{"compound": "gaseous ReO2H", "system": "name: hydridodioxorhenium", "method": "G0W0@ωB97X-D3(BJ)//ωB97X-D3(BJ)", "remark": "not checked against measurements; a ground state's spin is unsure", "binding energy of occupied level 7 (counted from the highest, with levels of like energy grouped) [eV]": 13.7, "binding energy of occupied level 8 (counted from the highest, with levels of like energy grouped) [eV]": 14.1, "binding energy of occupied level 9 (counted from the highest, with levels of like energy grouped) [eV]": 14.4, "binding energy of occupied level 10 (counted from the highest, with levels of like energy grouped) [eV]": 14.5, "binding energy of occupied level 11 (counted from the highest, with levels of like energy grouped) [eV]": 14.7, "binding energy of occupied level 12 (counted from the highest, with levels of like energy grouped) [eV]": 14.9}